clean (101̄0) facet of Ru, reaction MoOCl4 → MoCl4* + O*, lateral cell area 0.92 nm², under 10 Pa of gas
functional: transition-state theory on optB88-vdW//r2SCAN+rVV10
remark: r2SCAN+rVV10 missed its lab check on sticking probabilities; a bond of the adsorbed molecule is much longer than in the gas; a higher saddle may lie on the way; its electronic state is in doubt; r2SCAN+rVV10's magnetism here may be an artefact; with estimated vibrations
base-10 logarithm of the unimolecular rate constant from the adsorbed state in s⁻¹ at 250 °C: 7.2